Computed values

HSE03+SOC run on Ba-Rh-Cu compound BaRhCu2 [R-3m] finished: volume = 21.9 Å³ per atom